First-principles data

- AgCd2CoF8 (Cmmm): HSE06 hybrid DFT computed min. direct gap 0.07 eV
- triclinic AcKO₈S₂ (P-1): r2SCAN meta-GGA computed min. direct gap 6.78 eV, computed energy gap including spin-orbit interaction 6.77 eV
- monoclinic F₄O₂Zn₂ (Cm): HSE06 hybrid DFT computed min. direct gap 4.77 eV
- CsIn2TiBr6 (Cm): HSE06 hybrid DFT computed min. direct gap 1.19 eV